Pt3Cu4 (space group R3m, rhombohedral); DFT (PBEsol); cell volume per atom 13.2 Å³ per atom
TaNb2Mn3 (space group I4/mmm, tetragonal); MACE-MPA-0 (machine-learned potential); cell volume per atom 14.4 Å³ per atom